Simulation summary

LAK on r2SCAN geometries run on low-density non-crystalline InGaZnO4 (mass density 5.24 g/cm³), In atom (with a share of the trapped electrons; neighbours O at 2.13, 2.19, 2.21 and 2.29 Å; nearest metal In at 2.81 Å; 1.84 Å from the defect) at an O vacancy (charge 0; the missing O was bonded to 2 In and 1 Ga; nearest metals In at 1.7 Å, In at 1.8 Å, Ga at 2.2 Å, Ga at 2.9 Å and In at 3.4 Å) (remark: such values missed their lab check, which had only other elements; a learned potential made the glass; the sign means little, as η is near 1) finished: quadrupole coupling constant C_Q of ¹¹⁵In = -302 MHz, asymmetry η_Q of the quadrupole coupling tensor = 0.98